We ran TASK on r²SCAN geometries on Te-doped InSb (F-43m, 9.0×10²⁰ cm⁻³, 6.25% of Sb sites substituted) (periodic dopant array, charge state q = 0, cell fixed to the undoped r2SCAN+rVV10 lattice, no SOC) (remark: the same calculation in HSE06 missed its lab check) and found that its calculated shift in band-gap energy when the undoped host is given as many electrons, balanced by a uniform positive background charge is -0.018 eV.

When Cu on Zn's site next to Si on Zn's site in wurtzite ZnO (P63mc) (charge +1, C1 symmetry) is calculated with RPBE at r²SCAN's lattice, the ⟨d(Si–O)⟩ over 4 O neighbors of the defect Si is 1.665 Å.

We ran r²SCAN+rVV10 on the reaction O(surface) + 2 HF(g) → 2 F(surface) + H2O(g) on initially bare rutile GeO2(110), after replacing 5.6 O per nm² by 2 F each (1.07 nm² cell) (remark: not checked against measurements; sensitive to the slab's thickness) and found that its average reaction energy from zero to this coverage is -1.29 eV and its mean reaction energy between 3.7 nm⁻² and this coverage is -0.94 eV.

We ran DFT-r2SCAN on the Hf_Si-Na_i associate in alpha-quartz silicon(IV) oxide (lowest-energy configuration for each charge state) (remark: not checked against measurements) and found that its charge-state +1 relaxation volume, Fermi level pinned to the valence band edge is 35.9 Å^3, its relaxation volume in charge state +1 with the Fermi level at the conduction band minimum is 50.8 Å^3, its dE_f/dε_∥ ((001) biaxial strain, tension positive, charge state +1, E_F = E_VBM) is -160 meV/%, its lowest slope of formation energy vs. tensile strain among defect orientations, uniaxial stress along [100], charge +1, Fermi level at the valence band maximum is -111 meV/% and its upper limit over orientations of the formation energy vs. tensile strain slope, uniaxial stress along [100], charge +1, Fermi energy at the valence band edge is 17 meV/%.

We ran HSE06 at r²SCAN's lattice on Ge on Ga's site next to interstitial O in β-Ga2O3 (C2/m) (charge +1, at a 6-fold site of Ga and a 3-fold site of O, C1 symmetry, local vibrational mode: the only one, mainly a stretch of O-O) (remark: its lab check passed, but had no case like this) and found that its harmonic vibrational frequency is 1132 1/cm.

We ran DFT-HSE06 on Al on La's site next to Zr on La's site in hexagonal La2O3 (P-3m1) (charge 0, spin 1/2, about Cs symmetry, nucleus: La with 7 O at 2.37 to 2.78 Å, 6.43 Å from the atom with the most spin, mean of 2 alike) (remark: this charge is never the stable one) and found that its Voronoi spin population of the atom is 0.001 electrons and its atomic d spin population ρ_d (PAW sphere) is 0.001 electrons.

When a V_N carrying 2 extra H atoms near the Si2N2O/Si(001) heterointerface (located in Si, interface 1 at a distance of 0.2 Å) is calculated with DFT-r2SCAN (remark: one site in one model; the passivant doesn't stay bonded at the defect; not checked against measurements), the energy of the passivation reaction with respect to free H2 molecules, for a Fermi level at the center of the Si bandgap (negative values exothermic) is -0.45 eV.

When Si2H6(ads) → SiH3SiH2(ads) + H(ads) on Mo(321) at an I precoverage of 6.3 nm⁻² (slab cell with a surface area of 1.11 nm²) is calculated with harmonic transition-state theory on rev-vdW-DF2 (remark: this method missed its lab check on clean surfaces' barriers; the layer rearranges into a higher form than its reference, and a lower one may exist; the saddle is mainly another motion than the bond's breaking), the log₁₀ of the reaction probability per gas-surface collision at 300 °C, without blocking by the layer is 0.0.

When an ordered monolayer of the alcohol C10H5F17O (R-OH → RO* + ½ H2, R = 1H,1H,2H,2H-perfluorodecyl) on Co(0001) (clean surface) (surface density 3.81 molecules per nm², 2 in each cell) is calculated with BEEF-vdW on rev-vdW-DF2 geometries (remark: not checked against measurements), the monolayer formation energy per molecule from the uncoated substrate and the vapor (negative values favorable) is -1.23 eV and the bare-substrate work function is 5.14 eV.

We ran DFT-HSE06 on the In_Hf-S_O associate in baddeleyite-type hafnium(IV) oxide (charge 0, spin 1/2, on the O site with 3 Hf at a mean 2.08 Å, about C1 symmetry, nucleus: Hf with 6 O at 2.04 to 2.22 Å and 1 S at 2.84 Å, 2.84 Å from the atom with the most spin) (remark: this charge is never the stable one) and found that its Voronoi spin population of the atom is 0.032 electrons, its spin-up minus spin-down p occupation in the atom's PAW sphere is 0.002 electrons and its atomic d spin population ρ_d (PAW sphere) is 0.015 electrons.

When selenium-doped 2H-WS2 (P63/mmc) at a doping concentration of 2.3×10²¹ cm⁻³ (6.25% of S sites) (bulk layered host at its undoped r2SCAN+rVV10 lattice constants, regularly spaced neutral dopants, without spin-orbit effects) is calculated with HSE06 on r²SCAN+rVV10 geometries (remark: not checked against measurements), the number of free carriers each dopant contributes to the host bands is 0.00, the calculated undoped host band gap is 1.576 eV and the calculated gap between occupied and unoccupied bands of the doped supercell at the sampled k-points is 1.528 eV.

We ran DFT-r2SCAN on an O atom (bonded to 3 In and 1 Ga; 2.78 Å from the defect) at an O vacancy with two H 2.2 and 4.7 Å away (charge +2; as one H on metal and a hydroxyl; the missing O was bonded to 2 In, 1 Ga and 1 Zn; the metals nearest to the vacant site are Zn at 2.0 Å, Ga at 2.1 Å, In at 2.5 Å, In at 2.9 Å and Ga at 3.2 Å) in amorphous In-Ga-Zn oxide (In:Ga:Zn = 1:2:1) (remark: such values missed their lab check; a learned potential made the glass) and found that its ¹⁷O quadrupolar coupling constant C_Q is 1.90 MHz and its quadrupolar asymmetry is 0.86.

When cleavage of N2H4* to 2 NH2* on Ru(10-15) at 1.8 EtCp nm⁻² precoverage (slab cell with a surface area of 1.69 nm²) is calculated with rev-vdW-DF2 (remark: not checked against measurements), the reaction energy for separately adsorbed reactants and products is -2.69 eV.

When a C atom (in C2H8N, which has no bond to the surface; bonded to 3 H and N; one of 2 alike) of reacted HNMe2 (turned into C2H8N (with H from the slab, with no bond to the surface)) on zinc-blende ZnS(110) with one H2S per top-layer Zn, one third dissociated to SH + H (surface concentration Γ = 0.82 nm⁻²) is calculated with r²SCAN+rVV10 (remark: the surface is metastable, as it has a lower form; other products may be lower), the internuclear distance of the carbon-hydrogen bond is 1.09 Å, the internuclear distance of the carbon-nitrogen bond is 1.48 Å and the height along the surface normal, measured from the adsorbate-free slab's topmost heavy atom is 1.7 Å.

When the reaction SiH3OC(CF3)(CHC(CF3)(O))* → SiH2OC(CF3)(CHC(CF3)(O))* + H* on Rh(100) is calculated with optB88-vdW//rev-vdW-DF2 (remark: the same calculation in rev-vdW-DF2 missed its lab check; it probably has a faster way to split; the saddle is mainly another motion than the bond's breaking), the E_TS − E_IS, with the adsorbed reactant as initial state is 0.17 eV and the E_TS relative to the gas-phase reactant is -2.62 eV.

We ran B2GP-PLYP-D3(BJ)//ωB97X-D3(BJ) on the gas-phase ion-pair formation e⁻ + SnF(hmds) → SnF⁻ + hmds⁺ (rearranged) + e⁻ (hmds: bis(trimethylsilyl)amido) (remark: not checked against measurements) and found that its thermochemical onset at 0 K is 8.25 eV.

When an antiparallel bilayer of Bi2Te3 in AbCaB CbAcB stacking (sites labeled bottom to top, uppercase for anions and lowercase for cations) is calculated with rev-vdW-DF2 (remark: not checked against measurements), the valence band edge referenced to the upper vacuum level is -5.219 eV and the conduction band edge E_c relative to the vacuum level on the upper side is -4.581 eV.

When Zr on Y's site next to a vacancy of O in cubic Y2O3 (Ia-3) (charge -1, on the Y site with 6 O at 2.25 to 2.33 Å) is calculated with DFT-r2SCAN (remark: such values missed their lab check; the ground state's spin is unsure), the O 1s binding energy shift relative to defect-free bulk in the initial-state approximation (single atom 6.5 Å from the defect centre) is -0.34 eV.

We ran DFT-PBEsol on random substitution of nickel by iridium in nickel monosilicide (NiSi) (Pnma, no. 62) (12.0 defects per 100 lattice sites, i.e. 24% of the Ni sublattice) and found that its density ρ is 7.91 g/cm^3 and its volume dilatation referred to a perfect lattice of as many sites (uncertain by no less than 0.5 percentage points) is 5.3 %.

We ran transition-state theory with Eckart tunneling on ωB97M-V//ωB97X-D3(BJ) on the gas-phase protolysis VOCl3 + CH3OH → VO(CH3O)Cl2 + HCl (remark: this method missed its lab check on rates) and found that its log₁₀ of the rate coefficient in cm³ molecule⁻¹ s⁻¹ at 100 °C in the high-pressure limit is -19.5, its log₁₀ of the rate coefficient in cm³ molecule⁻¹ s⁻¹ at 200 °C in the high-pressure limit is -18.4, its log₁₀ of the rate coefficient in cm³ molecule⁻¹ s⁻¹ at 300 °C in the high-pressure limit is -17.6 and its log₁₀ of the rate coefficient in cm³ molecule⁻¹ s⁻¹ at 400 °C in the high-pressure limit is -17.0.

We ran r²SCAN on r²SCAN+rVV10 geometries on a surface Pd atom (bonded to 9 Pd, and to F of the adsorbate; level with the adsorbate-free surface's top heavy atom; one of 3 alike) beside the adsorbed product of the step WF6 → WF5* + F* on bare Pd(111) (coverage 0.95 per nm²) (remark: the product may have lower forms) and found that its ground-state partial charge on Pd from Bader analysis is 0.15 e and its q_Bader(Pd) with the core hole (hole charge included) is 0.30 e.

When the band of the bend of OH bonded to Ga and In (mixed with the Al-O stretch of O bonded to Al and two Zn; the 3rd highest in wavenumber of 3 such; one mode per cell) at the reacting site after the step O-H* + O-AlCl2* → (O)2AlCl* + HCl (earlier: AlCl3 monomer binds at O-H and loses Cl as HCl) on amorphous InGaZnO4 with 6.9 OH per nm² (1.2 nm² cell) is calculated with DFT-PBEsol (remark: such values missed their lab check in r2SCAN+rVV10; one small patch, and a learned potential made the glass; other bonds also changed, which the equation doesn't show; the product may have lower forms), the harmonic frequency is 785 1/cm.

When the second transition state in the aqueous oxidation of the Si-Ge bond of Si(GeH3)2(OH)-GeH3 (a cluster model of SiGe) by H2O2 with HF (3 further explicit waters, etchant at 1 mol/L, its parts already together, multistep oxidation; at this point: Ge-O forms, Si-Ge breaks, O-O breaks and 4 H transfers) is calculated with B3LYP-D4/C-PCM (remark: a structure keeps a stray imaginary mode), the internuclear distance of the scissile Si–Ge bond to the leaving group is 2.542 Å and the imaginary frequency magnitude is 425 1/cm.

We ran HSE06+D3(BJ) on interstitial H near the interface of amorphous Al2O3 on SnO(001) (0.0 Å from interface 1 on the SnO side, binds 1 O when charged +1 and 1 Sn when charged -1) (remark: one site in one model; one charge is only metastable; its depth differs with its charge; this method missed its lab check; includes rebonding) and found that its 1D configuration coordinate offset ΔQ, charge states +1/-1 is 12.2 amu^½ Å.